Compound  System  Functional  Remark  Number of contacts from film Zr to electrode Ir, normalized by interface area [per nm²]  Shortest distance from a film zirconium atom to an electrode iridium atom [Å]  ⟨d⟩ of Zr(film)–Ir(electrode) contacts [Å]
(001)-oriented polar orthorhombic Hf0.5Zr0.5O2 (space group Pca2_1) between short-circuited oxygen-terminated IrO2(100) electrodes  8 cation planes thick, ordered alloy, rutile IrO2 strained to fit the film, abrupt single-domain model, polarization counted from cubic fluorite, with 1/2 O added for each outermost cation at its top interface, polarized toward the top interface, at the interface that the polarization points toward  r²SCAN+rVV10  not checked against measurements; an electrode reconstructed; the film reconstructed here  5.0  3.10  3.27